Calculated properties

Q: What does r2SCAN give for Rb4MoS4 (P-43m) (+1.2% shear strain between [110] and [001])?
A: The calculated energy gap is 0.81 eV.

Q: What does BEEF-vdW give for Al2GeO2 (I4/mmm)?
A: The calculated energy gap is 0.00 eV.

Task: estimate the HSE06 result for Li2BaCrO4 (I-42m) (spins up-up-down-down).
Answer: calculated energy gap 3.60 eV

Task: estimate the HSE06 result for TiNbS4 (C2/m).
Answer: calculated energy gap 0.00 eV